With hybrid DFT (HSE06), we obtain for AgLa₂Sr (space group No. 99) a density of states N(E) averaged over approximately EF ± 0.4 eV of 0.997 states/eV per atom. With r²SCAN+SOC, we obtain for Ge substituting for In (GeIn) in InZn₂LaMg (space group No. 119) (1/5 substitution) a density of states N(E) averaged over approximately EF ± 0.4 eV of 0.452 states/eV per atom. With optB88-vdW, we obtain for a neutral vacant Ru site (VRu) in ordered LaRuGe₀.₅Si₀.₅ (space group No. 99) (24-atom simulation cell) a density of states N(E) averaged over approximately EF ± 0.4 eV of 0.736 states/eV per atom. Calculations on Sc₄Y₂Ge₃O₂ (space group No. 139) with HISS yield a density of states N(E) averaged over approximately EF ± 0.4 eV of 0.402 states/eV per atom. Calculations on Sr2Ru3O8 (space group C2/m) with DFT (r2SCAN) yield a density of states N(E) averaged over approximately EF ± 0.4 eV of 0.280 states/eV per atom, a degree of spin polarisation around EF of -89.39 % and a largest on-site spin moment of 1.307 Bohr magnetons. Calculations on Ga₂In₂Ca₄PN₃ (space group No. 107) with DFT-PBEsol (remark: doubtful) yield a density of states N(E) averaged over approximately EF ± 0.4 eV of 0.172 states/eV per atom. With hybrid DFT (HSE06), we obtain for Ir₁₂MoTa₁₁ (space group No. 8) a density of states N(E) averaged over approximately EF ± 0.4 eV of 0.575 states/eV per atom. With MS-PBEl, we obtain for a HfPo(112̄0) slab (space group No. 194) (9.3-Å-thick slab) a density of states N(E) averaged over approximately EF ± 0.4 eV of 0.610 states/eV per atom. Calculations on Ga₂Ni₂Ba (space group No. 63) with hybrid DFT (HSE06) yield a density of states N(E) averaged over approximately EF ± 0.4 eV of 0.468 states/eV per atom. With DFT (r2SCAN), we obtain for a neutral Pt vacancy in Zr2PtGe2 (space group P4/mbm) (30-atom cell) (remark: doubtful: the average over energy may be far from the value at the Fermi level itself, and can even change the other way) a density of states N(E) averaged over approximately EF ± 0.4 eV of 0.487 states/eV per atom. Calculations on Pt₂La₃Ge₄ (space group No. 12) with r²SCAN+SOC yield a density of states N(E) averaged over approximately EF ± 0.4 eV of 0.472 states/eV per atom. With DFT-PBEsol, we obtain for Sn₂CuAu₃Ag₅ (space group No. 8) a density of states N(E) averaged over approximately EF ± 0.4 eV of 0.322 states/eV per atom.